KHg4Bi2As in No. 123 / GGA-PBEsol (remark: doubtful: the cell and its end members may not have kept one structure) / KHg4Bi3–KHg4As3 mixing energy (P4/mmm endmembers as reference) 35.55 meV atom⁻¹